A vacancy–In defect pair (VO–InZn) in wurtzite ZnO (P6₃mc, hexagonal) (total magnetization (μB): 0 for q = +3, 1 for q = +2, metastable minimum for q = +3) was studied in DD-r2SCAN + one-dimensional multiphonon theory with HSE06 coupling (remark: one charge is never the lowest (negative U); the pair isn't bound at some charges; one vibration describes it poorly; from an extrapolated curve; such values missed their lab check badly, and real capture can be far faster), where its direct multiphonon electron capture cross-section at 300 K, charge state +3 equals 7.2e-15 cm².
Within r2SCAN + one-dimensional multiphonon theory with HSE06 coupling, a S–Ge defect pair (SSi–GeSi) in diamond cubic Si (Fd3̄m, cubic) (total magnetic moment 0 μB for q = +2 and 1 μB for q = +1) (remark: other routes probably dominate; such values missed their lab check badly, and real capture can be far faster) is found to have a hole capture cross-section σp at 300 K via direct multiphonon emission, defect charge q = +1 before capture of 9.1e-17 cm².